First-principles data

At the MACE-MPA-0 (machine-learned potential) level, MoRuAl [P-6m2] shows a bulk modulus of 259 GPa.
According to r²SCAN+D3(BJ), monoclinic In2TeS4 [C2/m] has a bulk modulus of 20 GPa.
At the PET-MAD-S 1.6 (machine-learned potential) level, triclinic Li2InAlS2TeSe [P1] shows a bulk modulus of 37 GPa.
At the DFT (r2SCAN) level, tetragonal MgCdHg2Te4 [I-42m] shows a bulk modulus of 39 GPa.
At the DFT (r2SCAN) level, Ca2Ag3Ga [R-3m] shows a bulk modulus of 61 GPa.
According to PET-OMat-S (machine-learned potential), orthorhombic V6WMn [Cmmm] has a bulk modulus of 198 GPa.
At the LC-ωPBE level, tetragonal Li2BaCrO4 [I-42m] shows a bulk modulus of 85 GPa.
According to SG4, rhombohedral HgGaSbTe [R3m] has a bulk modulus of 46 GPa.